copper aluminum disulfide (space group Pmc2_1) | hybrid DFT (HSE06) | calculated least direct gap 2.93 eV | density 3.44 g/cm³ | energy above competing phases 12 meV/atom; vs observed: CuAlS2 (I-42d): density = 3.45 g/cm³; CuAlS2 (chalcopyrite, I-42d): band gap = 3.6 eV